Simulation summary

Formula	System	Functional	Remark	Result
ordinary Ge-Ge bond with one extra N, near the interface of GeO$_{2}$ with Ge(001)	Ge side of interface 1, d = 1.1 Å	HSE	one site in one model; the defect moves or rebonds away from this site; includes a wider rearrangement of the stack; not checked against measurements	passivation reaction energy (negative if exothermic) exchanging atoms with N2 molecules (Fermi level at mid-gap of Ge) 1.48 eV; passivation reaction energy (negative if exothermic) from NH3, releasing 3/2 H2 (Fermi level at mid-gap of Ge) 2.59 eV
an O vacancy with added N near the interface of nitrided SiO2 on the polar faces of 4H-SiC	0.9 Å into the amorphous SiO2 from interface 1, the Si face, (0001), of 4H-SiC against nitrided SiO2	HSE	one site in one model; not checked against measurements	passivation reaction energy (negative if exothermic) exchanging atoms with N2 molecules (Fermi level at mid-gap of 4H-SiC) -0.35 eV; passivation reaction energy (negative if exothermic) from NH3, releasing 3/2 H2 (Fermi level at mid-gap of 4H-SiC) 0.76 eV
near-interfacial V_O defect with one N atom added, a-SiO$_{2}$ on a-InGaZnO$_{4}$	6.3 Å into the a-InGaZnO$_{4}$ from interface 2	HISS	one site in one model; an unsure charge correction; a lower structure may be missing; includes a wider rearrangement of the stack; its depth differs with its charge; not checked against measurements	passivation reaction energy (negative if exothermic) exchanging atoms with N2 molecules (Fermi level at mid-gap of amorphous InGaZnO4) 0.72 eV; passivation reaction energy (negative if exothermic) from NH3, releasing 3/2 H2 (Fermi level at mid-gap of amorphous InGaZnO4) 1.94 eV